Computed values

PtSi in Pnma, suspended (001)-oriented film, 0.6 nm in thickness,, [010] transport at 300 K, 8 atomic layers, two Si-terminated surfaces with an as-cut outer Si–Pt interlayer distance of 0.66 Å by RPBE on rescaled r2SCAN geometries (remark: not checked against measurements) => ballistic conductance normalised to width 6.66 G₀/nm, specific ballistic conductance G_b/A 0.857 ×10¹⁵ S/m², (G_bal/A)/(G_bal/A)_bulk 2.02, σ/σ_bulk (same constant τ) 1.80
the gas-phase dissociative ionization e⁻ + SiF3(NEtMe) → SiF3 + NEtMe⁺ (rearranged) + 2 e⁻ by CCSD(T)//ωB97X-D3(BJ) (remark: not checked against measurements) => 0 K thermochemical threshold energy 9.80 eV
bare ruthenium(0001), reaction Ru(chd)(CO)3 → C9H7O3Ru* + H* (by C-H scission; Ru(chd)(CO)3 = tricarbonyl(1,3-cyclohexadiene)ruthenium) at a full inhibitor layer of acetic acid (bound by AcOH → C2H3O2* + ½ H2; 7.6 per nm²), in-plane cell area 1.57 nm² by r2SCAN+rVV10 (remark: not checked against measurements; a surface atom is drawn up, over an unknown barrier; from a constrained structure, not a true saddle; the inhibitors move aside, over an unknown barrier) => energy of the transition state with respect to the separated reactants 5.43 eV, activation barrier from the adsorbed state 5.89 eV, increase in TS energy caused by the inhibitor, relative to the uninhibited surface, each at its best site 8.41 eV
cassiterite (SnO2), F at the O position complexed with a vacancy on the Sn sublattice, charge -2, spin 1/2, about C1 symmetry, nucleus: Sn with 6 O at 2.03 to 2.07 Å, 3.95 Å from the atom with the most spin by DD-PBE0 on HSE06 geometries => integrated spin magnetization in the atom's Voronoi volume 0.000 electrons
bixbyite In2O3 in Ia-3, Mn at the In position, charge +1, spin 3/2, on the In site with 6 O at a mean 2.18 Å, about S6 symmetry, nucleus: Mn with 6 O at 1.96 Å, part of the defect and with the most spin by DFT-HSE06 (remark: not checked against measurements) => nuclear quadrupole coupling constant of ⁵⁵Mn 10.8 MHz, η_Q 0.00
monoclinic HfO2, F in an interstitial position complexed with H in an interstitial position, q = +1, S = 1/2, approximately C1 symmetry by DD-PBE0 on HSE06 geometries => total fluorine spin population 0.08 electrons, total hydrogen spin population 0.00 electrons, total hafnium spin population -0.02 electrons, total oxygen spin population 0.94 electrons
Langmuir–Hinshelwood step IrF* + H* → Ir* + HF* over Si-terminated IrSi(011) (b < a < c cell) by RPBE//rev-vdW-DF2 (remark: the saddle is only one stage's, and another may be higher; DFT didn't follow the whole path) => E_a relative to separately adsorbed reactants 0.78 eV
t-phase Hf0.5Zr0.5O2 (space group P42/nmc) with 9.38 cation% Ge, zero pressure, one Zr15Hf14Ge3O64 SQS by DFT-HSE06 (remark: not checked against measurements; the tetragonal cell is distorted, and is tetragonal only on average) => calculated energy gap (counting any defect levels) 5.92 eV
Cl substituting for Si at the coincidence interface of Si-terminated CoSi2(111) with bcc Ta(110), one solute atom per 1.22 nm², matched at 5:8 surface cells, rotated by 24.7°, Ta strained by 0.5% and -1.5% by DFT-PBEsol (remark: the same calculation in r2SCAN missed its lab check; an idealized interface, with no sites tried inside the Ta; the conductor would break within itself first) => Rice-Wang ΔW_sep per solute, solute retained on the cleaved Ta surface (< 0 embrittling) -3.33 eV
NiAl in Pm-3m, interstitial F diffusion by r2SCAN+rVV10 on rescaled r2SCAN geometries (remark: not checked against measurements) => 3D migration energy barrier E_m without zero-point correction 0.34 eV, activation energy for three-dimensional migration including r2SCAN zero-point energy 0.33 eV
vacancy-compensated Zn-doped wurtzite Al0.67Sc0.33N (Zn on 6.25% of cation sites, vacancies on 2.08% of N sites), zero pressure, one Al29Sc16Zn3N47 SQS by DFT-HSE06 => ε_11^S (static, ⊥ c) 9.40, c-axis static dielectric constant, strain-clamped 13.08
reaction IrF2* + H* → IrF* + HF* on Ir(211) precovered with 3.7 N per nm², slab cell with a surface area of 1.09 nm² by r2SCAN+rVV10//rev-vdW-DF2 (remark: the same calculation in rev-vdW-DF2 missed its lab check on clean surfaces' barriers; an adsorbed state may be short-lived) => E_a relative to separately adsorbed reactants 0.40 eV
Hf_Ga near the a-Al2O3/a-InGa3Zn2O8 interface, a-InGa3Zn2O8 side of interface 1, d = 2.2 Å by TASK (remark: one site in one model; shallow levels aren't counted) => thermodynamically stable charge state for all Fermi levels in the gap of amorphous InGa3Zn2O8 1 e
SiO2 in P3121, α-quartz phase, sheared on the (11-20) plane in the [0001] direction, remaining stresses relaxed to zero by HSE06 on r2SCAN geometries (remark: the same calculation in r2SCAN missed its lab check; the functionals may not fail in the same way; the indices depend on the axes' setting, which may be turned 180° about c from the usual one) => ideal shear strength (estimated at the r2SCAN peak strain) 3.38 GPa
anatase TiO2 with 2 Ba for Ti and 2 O vacancies in 8 formula units, lowest arrangement found, stress-free, space group P-1, the ideal anatase cell's axes a ≤ b by DFT-PBEsol (remark: the same calculation in PBEsol on the r2SCAN+rVV10 structure missed its lab check; the anatase cell is probably only metastable) => electronic contribution to the permittivity along a 4.73, relative permittivity at optical frequencies for E ∥ b 4.31, optical-frequency dielectric constant for E ∥ c 4.84
MoP in P-6m2, suspended (10-10)-oriented film, 1.12 nm in thickness,, 8 atomic planes, different top and bottom terminations (top: P), ordered array of 9.7 N adatoms per nm² on the upper surface by DFT-r2SCAN (remark: the adsorbed layer is unstable against desorbing as molecules) => relaxed interlayer distance between layers 1 and 2 from the top 1.034 Å, relaxed interlayer distance between layers 2 and 3 from the top 1.852 Å, relaxed interlayer distance between layers 3 and 4 from the top 0.925 Å
clean Si0.25Ge0.75(001)-2×1, gain peak (mostly the symmetric Si-H stretch of SiH2 bonded to two Si) in the infrared difference spectrum (after less before, reacting groups only, field normal to the surface, 20 cm-1 line width) of the step Si2H6(g) → Si2H5* + H* (at the two atoms of one dimer (bare Si and bare Si)), 2.5 nm² cell by r2SCAN+rVV10 (remark: not checked against measurements; this method's intensities are noisy on Si and Ge, and weak ones by twofold or more; the product may have lower forms) => IR intensity increase ΔI per cell, as one line of the same peak height 23 km/mol
Hf replacing In, plus added H, near the interface of an amorphous HfO2 layer on amorphous In3GaZn2O8, a-In3GaZn2O8 side of interface 1, d = 3.1 Å by DFT-r2SCAN (remark: one site in one model; not checked against measurements) => dissociation energy for release of a free H atom, E_F = E_VBM of a-In3GaZn2O8 3.87 eV, binding energy of H relative to a free H atom (positive if bound), Fermi level at midgap of amorphous In3GaZn2O8 3.27 eV, E_b(H) at E_F = E_C of a-In3GaZn2O8 (vs. free H atom, E_b > 0 means bound) 2.68 eV
first transition state in the aqueous cleavage of the Si-O bond of Si(OH)2-O in the ring Si(OH)2O(SiH2O)3 (a cluster model of SiO2) by F⁻, 3 further explicit waters, etchant at 1 mol/L, associative path; at this point: Si-F forms by ωB97M-V/SMD//B3LYP-D4 => WBI of the Si–O bond to the leaving group 0.70, central Si atomic charge (IAO) 1.91 e, IAO partial charge of the leaving oxygen atom -1.01 e, Si-F WBO (bond being formed) 0.22
Os in P63/mmc, freestanding [0001]-oriented nanowire, 1.24 nm in diameter,, 37-atom repeat unit by DFT-r2SCAN (remark: this method missed its lab check on elements' work functions; magnetic here, unlike the bulk, perhaps spuriously) => work function 4.99 eV
reaction WOCl4(g) + 4 SiH3N(CH3)2(g) → WSi2(s) + 3 CH3NCH2(g) + 2 SiCl2(g) + HCN(g) + CO(g) + 10 H2(g) by r2SCAN+rVV10//rev-vdW-DF2 (remark: this method missed its lab check, putting depositions too far uphill) => reaction energy (electronic) 9.74 eV, ΔG at 200 °C with each gas at 1 bar 0.88 eV, ΔG at 300 °C with each gas at 1 bar -0.65 eV, ΔG at 400 °C with each gas at 1 bar -2.20 eV
I41/amd TiO2 (anatase) as a freestanding (100) slab 8 cation layers thick, (2×1) surface cell of 72 Å², 7 HF adsorbed per side by r2SCAN+rVV10 (remark: not checked against measurements; some molecules are loosely bound and turn easily; sensitive to the arrangement of H; the k-mesh can miss a band edge) => ionisation energy I (mean of top and bottom faces) 8.47 eV, mean of the top- and bottom-surface EAs 5.70 eV, calculated energy gap (counting any surface states) 2.77 eV
HCHO/Pt(111) by rev-vdW-DF2 => zero-point energy change on adsorption (ΔZPE) 0.09 eV, net charge of the adsorbed species by Bader analysis -0.30 e, ΔWF on adsorption, 1.29 nm² per adsorbate -0.29 eV, highest unscaled harmonic adsorbate frequency ω_max 3005 1/cm
reaction cyclo[CCHCHCHCH]* → cyclo[CCCHCHCH]* + H* on Si-terminated TaSi2(10-12) by rev-vdW-DF2 (remark: this method missed its lab check) => activation energy from the adsorbed reactant 0.92 eV